DFT results

We ran PET-OMat-S (machine-learned potential) on Mg2Pb3S3Se2 (space group R-3m, #166) and found that its elastic constant C44 is 38.51 GPa, its Poisson's ratio (Hill average) is 0.268, its longitudinal speed of sound in a polycrystal is 3.908 km/s, its transverse speed of sound in a polycrystal is 2.200 km/s and its elastic Debye temperature is 251.2 K.
When CO2Zr6 (space group P-31m, #162) (on the lattice of Ti6CO2) is calculated with PET-MAD-S 1.6 (machine-learned potential), the elastic constant C44 is 149.7 GPa, the Poisson's ratio (Hill average) is 0.361, the longitudinal speed of sound in a polycrystal is 8.171 km/s, the transverse speed of sound in a polycrystal is 3.815 km/s and the elastic Debye temperature is 553.7 K.
We ran SevenNet-0 (machine-learned potential) on BiInSe6Zn3 (space group R3, #146) and found that its elastic constant C44 is 9.98 GPa, its Poisson's ratio (Hill average) is 0.323, its longitudinal speed of sound in a polycrystal is 2.868 km/s, its transverse speed of sound in a polycrystal is 1.466 km/s and its elastic Debye temperature is 161.1 K.
We ran SevenNet-0 (machine-learned potential) on Mg2CdZn2O5 (space group I-4m2) and found that its elastic constant C44 is 53.81 GPa, its Poisson's ratio (Hill average) is 0.362, its longitudinal speed of sound in a polycrystal is 5.890 km/s, its transverse speed of sound in a polycrystal is 2.742 km/s and its elastic Debye temperature is 388.9 K.
We ran SevenNet-l3i5 (machine-learned potential) on Mn3Ir (space group P63/mmc) (at 2 GPa) and found that its elastic constant C44 is 79.63 GPa, its Poisson's ratio (Hill average) is 0.401, its longitudinal speed of sound in a polycrystal is 5.738 km/s, its transverse speed of sound in a polycrystal is 2.334 km/s and its elastic Debye temperature is 346.6 K.
We ran PET-MAD-S 1.6 (machine-learned potential) on Pb5GeSn4 (space group R3m) and found that its elastic constant C44 is 13.40 GPa, its Poisson's ratio (Hill average) is 0.325, its longitudinal speed of sound in a polycrystal is 2.858 km/s, its transverse speed of sound in a polycrystal is 1.457 km/s and its elastic Debye temperature is 145.6 K.
We ran MACE-MPA-0 (machine-learned potential) on CuFeTi2 (space group P4/mmm, #123) and found that its elastic constant C44 is 51.64 GPa, its Poisson's ratio (Hill average) is 0.350, its longitudinal speed of sound in a polycrystal is 5.348 km/s, its transverse speed of sound in a polycrystal is 2.568 km/s and its elastic Debye temperature is 359.9 K.
When CaCu (space group Pm-3m, #221) (on the lattice of CaZn) is calculated with HSE06, the elastic constant C44 is 13.02 GPa, the Poisson's ratio (Hill average) is 0.252, the longitudinal speed of sound in a polycrystal is 3.624 km/s, the transverse speed of sound in a polycrystal is 2.088 km/s and the elastic Debye temperature is 234.1 K.
When LiIrGe2O6 (space group R3) is calculated with MACE-MPA-0 (machine-learned potential), the elastic constant C44 is 44.87 GPa, the Poisson's ratio (Hill average) is 0.323, the longitudinal speed of sound in a polycrystal is 5.324 km/s, the transverse speed of sound in a polycrystal is 2.723 km/s and the elastic Debye temperature is 420.9 K.
We ran SevenNet-0+D3(BJ) (machine-learned potential) on LiNaSe2Zn (space group P3m1, #156) and found that its elastic constant C44 is 17.09 GPa, its Poisson's ratio (Hill average) is 0.290, its longitudinal speed of sound in a polycrystal is 3.762 km/s, its transverse speed of sound in a polycrystal is 2.044 km/s and its elastic Debye temperature is 249.2 K.
We ran MACE-MPA-0 (machine-learned potential) on MoRe3S4Te4 (space group R3m, #160) and found that its elastic constant C44 is 43.58 GPa, its Poisson's ratio (Hill average) is 0.297, its longitudinal speed of sound in a polycrystal is 4.257 km/s, its transverse speed of sound in a polycrystal is 2.288 km/s and its elastic Debye temperature is 271.2 K.
We ran MACE-MPA-0 (machine-learned potential) on ZrNbGe (space group P4/nmm) and found that its elastic constant C44 is 87.79 GPa and its Poisson's ratio (Hill average) is 0.325.
When Au2LiP2Yb (space group P-3m1, #164) is calculated with PBEsol, the elastic constant C44 is 21.60 GPa, the Poisson's ratio (Hill average) is 0.331, the longitudinal speed of sound in a polycrystal is 3.007 km/s, the transverse speed of sound in a polycrystal is 1.512 km/s and the elastic Debye temperature is 195.3 K.
We ran HSE06 on BeTiIrAl (space group F-43m) and found that its elastic constant C44 is 146.7 GPa, its Poisson's ratio (Hill average) is 0.316, its longitudinal speed of sound in a polycrystal is 5.939 km/s, its transverse speed of sound in a polycrystal is 3.081 km/s and its elastic Debye temperature is 435.0 K.
We ran MACE-MPA-0 (machine-learned potential) on NbO6Ti2 (space group P-31m, #162) and found that its elastic constant C44 is 93.09 GPa, its Poisson's ratio (Hill average) is 0.311, its longitudinal speed of sound in a polycrystal is 8.045 km/s, its transverse speed of sound in a polycrystal is 4.212 km/s and its elastic Debye temperature is 629.0 K.
When MgZn2S2Se (space group I4mm) is calculated with PET-OMAD-S (machine-learned potential), the elastic constant C44 is 22.28 GPa, the Poisson's ratio (Hill average) is 0.300, the longitudinal speed of sound in a polycrystal is 4.768 km/s, the transverse speed of sound in a polycrystal is 2.547 km/s and the elastic Debye temperature is 321.0 K.